Calculated properties

- GaHfF5 (C2/c): r²SCAN shifted to the HSE06 gap refractive index along the b axis at 589 nm 1.62, refractive index along the c axis at 589 nm 1.62, RI (589 nm, ⊥ bc plane) 1.65
- Sr2Au4GaSn3 (P-4m2): DFT (r2SCAN) Sn 5s electron count per atom (filled states) 1.6, EF-referenced center of mass of the occupied Sn 5s partial DOS -7.55 eV, Sn 5p electron count per atom (filled states) 3.2, EF-referenced center of mass of the occupied Sn 5p partial DOS -3.00 eV